r²SCAN run on orthorhombic RuFeSi(100) (space group #63), 5.7 Å film finished: calculated band gap = 0.00 eV
r2SCAN+D3(BJ) run on monoclinic Y2RhSi2 (space group #12) (remark: doubtful: it includes the strain energy of another functional's geometry) finished: E_form = -1.07 eV per atom
HSE06 run on tetragonal ScPt6In (space group #123), cadmium replacing indium, 1 in 4 finished: DOS near EF (about ±0.4 eV) = 0.502 states/eV per atom
rVV10 run on rhombohedral tin arsenide (space group #160), two-dimensional crystal, 3 layers finished: calculated band gap = 0.00 eV
r²SCAN run on Ca2CoSn8 (space group P4/mmm) finished: unit-cell edge length a = 4.633 Å, length of lattice vector c = 12.56 Å
r2SCAN+rVV10 run on monoclinic Pt2Se3Te (space group #10), two-dimensional crystal, 2 layers finished: mean NN distance = 2.539 Å, thickness between the outermost atoms = 19.16 Å, mean interlayer distance = 10.77 Å
r²SCAN run on Ti2ZnN MAX phase finished: unit-cell edge length a = 3.003 Å, length of lattice vector c = 13.31 Å
r²SCAN run on hexagonal Bi3Se3O (space group #176), chlorine replacing oxygen, 1 in 4 finished: average distance from the impurity site to the 3 nearest atoms = 3.093 Å, change in average atomic volume = -0.813 %
r²SCAN run on tetragonal ZrHg (space group #123) finished: DOS near EF (about ±0.4 eV) = 0.909 states/eV per atom
GGA-PBEsol run on tetragonal Ta2MoPd (space group #123) (remark: without LO-TO splitting) finished: top zone-centre optical mode = 239 1/cm
HSE06 run on cubic MgScCu2(110) (space group #225), 8.9 Å film finished: calculated band gap = 0.00 eV
SOGGA run on rhombohedral Si4C3Sn(11-20) (space group #160), 8.3 Å film finished: WF = 4.75 eV
GGA-PBEsol run on Ta4Nb4AsP7 (space group Cm), neutral Ta-on-Nb antisite (site 3 of 4), 32-atom cell finished: DOS near EF (about ±0.4 eV) = 0.203 states/eV per atom
rev-vdW-DF2 run on monoclinic HfZrSn2S8 (space group #10) finished: E_form = -1.05 eV per atom
HSEsol run on hexagonal ScAg3Zn2 (space group #194) finished: DOS near EF (about ±0.4 eV) = 0.394 states/eV per atom
MACE-MPA-0 (machine-learned potential) run on tetragonal Mg4La3 (space group #139) finished: second-order elastic constant C44 = 25.64 GPa, Poisson's ratio from the Hill-averaged bulk and shear moduli = 0.273, speed of sound (longitudinal, polycrystalline) = 3.515 km s⁻¹, transverse sound velocity vt of the polycrystalline aggregate = 1.964 km s⁻¹, θD^el = 210.0 K